ZrNbN2 [C2/m] | DFT (r2SCAN) | DOS near EF (about ±0.4 eV): 0.388 states/eV per atom
Zr3CdC2 [P63/mmc] | SOGGA | DOS near EF (about ±0.4 eV): 0.483 states/eV per atom
Mn12Si5 [R32] | DFT (PBEsol) | DOS near EF (about ±0.4 eV): 1.017 states/eV per atom | spin polarization P close to the Fermi level: 6.67 % | highest spin moment of any atom: 1.662 Bohr magnetons
NiRb3O2 [P42/mnm], spin polarization neglected | DFT (r2SCAN) | DOS near EF (about ±0.4 eV): 0.929 states/eV per atom | total energy relative to the FM-initialised calculation: 541.0 meV per Ni atom
Au2Pt9Mn [P4/mmm], -0.75% (100) biaxial strain | optB88-vdW | DOS near EF (about ±0.4 eV): 0.937 states/eV per atom | spin polarization P close to the Fermi level: 7.12 % | highest spin moment of any atom: 3.633 Bohr magnetons
AlAuF5 [P4/n] | r²SCAN+D3(BJ) (remark: doubtful: differences from other cells or methods may come from unequal k-meshes, smearings or other settings) | DOS near EF (about ±0.4 eV): 0.132 states/eV per atom
NiFe2Hf3 [I4/mmm], I4/mmm site ordering, fraction of unlike pairs = 67% | DFT (PBEsol) | DOS near EF (about ±0.4 eV): 0.789 states/eV per atom | GH: 65.49 GPa | Young's modulus (Voigt–Reuss–Hill average): 175.2 GPa | highest phonon frequency at q = 0 for the cell used in the calculation: 224.6 cm⁻¹ | ΔE relative to the P4/mmm configuration: 3.958 meV atom⁻¹ | isotropic Poisson ratio (VRH): 0.338
CaAs [P-62m], uniaxial strain ∥ [0001]: -1% | DFT (PBEsol) | DOS near EF (about ±0.4 eV): 0.136 states/eV per atom | ΔE vs. the undeformed cell: 0.694 meV atom⁻¹ | uniaxial tensile stress (negative in compression): -0.928 GPa